1. MgYNiCu [F-43m], neutral Mg on the Cu site, 32-atom cell, from the pure elements: PET-OMat-S (machine-learned potential) defect formation energy 0.62 eV